Calculated properties

r2SCAN+rVV10 predicts that SrCaMnSe3 (space group Pnma) has a magnetic moment per atom of 0.00 μB/atom.
r2SCAN predicts that ScMn2Sn2 (space group I4/mmm) has a magnetic moment per atom of 1.54 μB/atom.